First-principles data

Calculations on CeHI2 in R3m with HSE06+D3(BJ) yield a net magnetic moment of 0.25 μB/atom.

Calculations on CuInGe<sub>2</sub>O<sub>6</sub> in R3 (in the CuInSi<sub>2</sub>O<sub>6</sub> lattice) with r2SCAN meta-GGA yield a mean distance to the nearest neighbour of 1.863 Å and a mean distance from the Ge site to its 6 nearest neighbours of 1.858 Å.